First-principles data

Rb2NaTa3O9 (P-3m1); DFT-PBEsol; elastic constant C33: 332.8 GPa; elastic constant C44: 149.7 GPa; Poisson's ratio (Hill): 0.242; longitudinal wave velocity of the polycrystalline aggregate: 6.961 km s⁻¹; polycrystalline shear wave velocity: 4.061 km s⁻¹; Debye characteristic temperature from elastic data: 573.6 K
RbHI2 (I4/mcm); DFT-HSE06; elastic constant C33: 10.80 GPa; elastic constant C44: 3.25 GPa; Poisson's ratio (Hill): 0.275; longitudinal wave velocity of the polycrystalline aggregate: 1.982 km s⁻¹; polycrystalline shear wave velocity: 1.104 km s⁻¹; Debye characteristic temperature from elastic data: 107.5 K
Zr2CoAs4 (P-4m2); DFT-HSE06; elastic constant C33: 204.7 GPa; elastic constant C44: 58.33 GPa; Poisson's ratio (Hill): 0.309; longitudinal wave velocity of the polycrystalline aggregate: 5.380 km s⁻¹; polycrystalline shear wave velocity: 2.830 km s⁻¹; Debye characteristic temperature from elastic data: 361.7 K
Zn6S3Se2Te (P3m1); DFT-PBEsol; elastic constant C33: 130.6 GPa; elastic constant C44: 24.07 GPa; Poisson's ratio (Hill): 0.308; longitudinal wave velocity of the polycrystalline aggregate: 4.627 km s⁻¹; polycrystalline shear wave velocity: 2.437 km s⁻¹; Debye characteristic temperature from elastic data: 291.2 K